Computed values

Ba3Cu6SiGe2 (C2/m) (+0.75% biaxial strain in the (001) plane) was studied in r²SCAN (remark: doubtful), where its E$_{strained}$ − E$_{unstrained}$ equals 1.460 meV per atom. Within MACE-MPA-0 (machine-learned potential), CoGd$_6$Te$_2$ (P-62m) (-3% [0001] uniaxial strain) is found to have an E$_{strained}$ − E$_{unstrained}$ of 5.792 meV per atom and a σ$_{uniaxial}$ (tensile > 0) of -2.321 GPa.